DFT results

We ran DFT-r2SCAN on a complex of a Si-on-Hf substitution and a N-on-O substitution (Si_Hf–N_O) in hafnium dioxide (Pca21) (charge +1, at a 3-fold site of O, C1 symmetry, local vibrational mode: the highest of 3, shared by the defect's N and Si) and found that its kinetic energy distribution (KED) fraction for the N atom in the defect is 0.41, its kinetic energy distribution (KED) fraction for the Si atom in the defect is 0.38, its modal KE fraction (O neighbour, 1.67 Å from defect Si) is 0.10, its modal KE fraction (O neighbour, 1.71 Å from defect Si) is 0.04 and its modal KE fraction (O neighbour, 1.66 Å from defect Si) is 0.02.
We ran DD-PBE0 on HSE06 geometries on a complex of the Li interstitial and a N-on-O substitution (Li_i–N_O) in α-quartz silicon dioxide (P3221) (charge -1, spin 1/2, about C1 symmetry, nucleus: O with 2 Si at 1.60 to 1.66 Å, 1.66 Å from the atom with the most spin) (remark: this charge is never the stable one) and found that its isotropic ¹⁷O hyperfine constant A_iso is -71.1 MHz, its ¹⁷O dipolar hyperfine coupling T (A∥ = a_iso + 2T) is -3.36 MHz, its ¹⁷O CQ is -5.94 MHz and its local spin population from Voronoi analysis is 0.034 electrons.